Computed values

Si_Hf substitution in the TiN(001)/amorphous HfO2/TiN(001) sandwich, 3.1 Å from the electrode's outer plane at interface 1, in amorphous HfO2, site bonded to 1 N + 5 O, 8.6×10¹³ cm⁻²
functional: LAK
remark: one site in one model; the defect moves or rebonds away from this site; includes a wider rearrangement of the stack; only its sign was checked against measurements
shift in electron barrier height (positive if the EWF increases): -0.11 eV